Simulation summary

When tetragonal ScRhCu$_2$ in P4/mmm, tetragonal is calculated with r²SCAN, the resistivity from phonons at 300 K (in the basal plane) is 10.15 μΩ cm, the resistivity from phonons at 300 K (along c) is 13.57 μΩ cm and the electrons' mean free path at 300 K is 28.10 nm.

We ran r²SCAN on tetragonal Nb$_2$TaMo$_2$ in I4/mmm, tetragonal and found that its resistivity from phonons at 300 K (in the basal plane) is 7.681 μΩ cm, its resistivity from phonons at 300 K (along c) is 10.22 μΩ cm, its electron-phonon coupling constant λ is 0.455 and its electrons' mean free path at 300 K is 8.568 nm.